formula	space group	system	method	energy difference ΔE with respect to the R3m phase [meV atom⁻¹]
2H-SiC	P63mc, hexagonal	started as wurtzite	GGA-PBEsol	2.32